First-principles data

| formula | symmetry | theory | remark | energy of mixing from SrO and SrS in the Fm-3m structure [meV/atom] |
|---|---|---|---|---|
| Sr2SO | P4/mmm | PBEsol | doubtful: the cell and its end members may not have kept one structure | 238.3 |
| cubic Sr4SO3 | Pm-3m, No. 221 | PBE | doubtful: the cell and its end members may not have kept one structure | 201.6 |